Calculated properties

| formula | space group | system | method | remark | result | experimental value |
|---|---|---|---|---|---|---|
| wurtzite zinc telluride | P6_3mc, No. 186 | +3% biaxial strain in the (11-20) plane | TASK | - | hole conductivity effective mass (directional harmonic mean) 0.326 mₑ | unstrained ZnTe (zincblende, F-43m): hole mass 0.65 m_e (300 K) |
| Y3PdIn5 | P-62m, No. 189 | +1.5% uniaxial strain along [1-100] | HSE | - | atomic volume 24.2 A^3/atom | - |
| InSc3N4 | R3m | +3.6% biaxial strain in the (0001) plane | evGW0@r²SCAN | - | calculated lowest direct band-gap energy E_dir 2.489 eV | - |
| Rb2PdH6 | Fm-3m, No. 225 | - | GGA-PBEsol | without LO-TO splitting | highest phonon wavenumber at q = 0 (without LO–TO splitting) 1948 cm^-1 | - |
| Sn2CdHgS4 | P2/m | - | N12 | doubtful: it includes the strain energy of another functional's geometry | formation enthalpy -0.18 eV/atom | - |
| ScInC3N6 | Cm, No. 8 | on the lattice of YScC3N6 | HSE | - | calculated energy gap 2.65 eV | - |
| NbAlCo | P63/mmc | on the lattice of NbRuCo | r²SCAN | - | elastic stiffness constant C33 339.2 GPa; elastic stiffness constant C44 85.58 GPa; maximum local spin moment 0.000 μ_B; Poisson's ratio (Voigt–Reuss–Hill average) 0.337; speed of sound (longitudinal, polycrystalline) 6.700 km/s; polycrystalline transverse sound velocity 3.321 km/s | - |
| Fe3AlInSi3 | P-1, No. 2 | +2% biaxial strain in the (001) plane, other dimensions held | GW (G0W0 from HSE06) | - | calculated lowest direct band-gap energy E_dir 1.143 eV | - |
| Ta3Ru | P4/mmm, No. 123 | -1.5% biaxial strain in the (001) plane | r²SCAN | - | atomic volume 16.6 A^3/atom | - |
| POI3 | Pmn2_1, No. 31 | - | r²SCAN+D4 | - | hole conductivity effective mass (directional harmonic mean) 1.295 mₑ | - |
| Ag2MnTeO6 | R3, No. 146 | - | GGA-PBEsol | - | atomic volume 12.5 A^3/atom | - |
| Ag2CuAl | P4/mmm | - | r²SCAN | without LO-TO splitting | highest phonon wavenumber at q = 0 (without LO–TO splitting) 252 cm^-1 | - |